Calculated properties

[harmonic transition-state theory on r2SCAN+rVV10//rev-vdW-DF2] the reaction CH3NHCH* → CH3NHC* + H* on Ir(111) (remark: the same calculation in rev-vdW-DF2 missed its lab check on barriers): log10 of the forward rate constant in s⁻¹ (200 °C) = 7.2, log10 of the forward rate constant in s⁻¹ (300 °C) = 8.3, log10 of the forward rate constant in s⁻¹ (400 °C) = 9.1, log10 of the backward rate constant in s⁻¹ (300 °C, per site at unit coverages) = 2.8